First-principles data

Task: estimate the WC result for HfTaCr4 (space group F-43m) (remark: doubtful: it includes the strain energy of another functional's geometry).
Answer: enthalpy of formation -0.1 eV atom⁻¹

Q: What does WC give for BiTaZr2 (space group P4/mmm)?
A: The D(E) averaged from about 0.4 eV below to about 0.4 eV above EF is 0.744 states/eV per atom.

Task: estimate the PBEsol result for BiU2SbTe2 (space group P21/m) (2 + 2 superlattice).
Answer: net magnetization 0.9 μB per atom

Task: estimate the PBEsol result for Hf2ZrScNb4 (space group Cmm2) (2 + 2 superlattice).
Answer: D(E) averaged from about 0.4 eV below to about 0.4 eV above EF 1.457 states/eV per atom

Q: What does HSE12 give for CaLaTeSe (space group P4mm) (2 + 2 superlattice)?
A: The average volume per atom is 30 Å^3/atom.

Task: estimate the PET-OMat-S (machine-learned potential) result for CsNaZn2AsP (space group P4mm) (1 + 1 superlattice).
Answer: Hill shear modulus 16.12 GPa, Young's modulus (Voigt–Reuss–Hill average) 39.44 GPa, C11 62.83 GPa, C12 11.85 GPa, C13 10.10 GPa and C33 33.41 GPa

Task: estimate the MS2 result for CuMgAg2Sc4 (space group Amm2) (1 + 1 superlattice).
Answer: D(E) averaged from about 0.4 eV below to about 0.4 eV above EF 0.815 states/eV per atom

Q: What does r2SCAN+D3(BJ) give for a freestanding sheet of Te2As2S (two layers, parallel, Te over As)?
A: The binding energy per unit area between the two layers is 0.338 J m-2.

Task: estimate the HSE06+D3 result for Bi2Ga2SeS (space group P2/m) (2 + 2 superlattice).
Answer: calculated electronic band gap 0.8 eV

Task: estimate the PBEsol result for MnCdSe2 (space group P-3m1) (1 + 1 superlattice).
Answer: mass density 6.460 g/cm³, average distance from each atom to its closest neighbor 2.723 angstrom, length of lattice vector a 3.884 angstrom, lattice parameter c 6.400 angstrom, mean separation ⟨d⟩ between cadmium and its 6 closest neighbors 2.823 angstrom and mean separation ⟨d⟩ between manganese and its 6 closest neighbors 2.689 angstrom

Q: What does PBEsol give for K2TaNbO6 (space group R3m) (2 + 2 superlattice) (remark: doubtful)?
A: The hole effective mass (harmonic mean over directions) is 1.469 m0.

Task: estimate the WC result for PtCoMo2 (space group I4/mmm).
Answer: D(E) averaged from about 0.4 eV below to about 0.4 eV above EF 0.823 states/eV per atom